Computed values

With ωB97M-V//ωB97X-D3(BJ), we obtain for HN3⁻(g) → NNN(g) + H⁻(g) (parent molecule: hydrazoic acid) (remark: not checked against measurements; the ion is at best metastable) a dissociation energy at 0 K of 2.96 eV.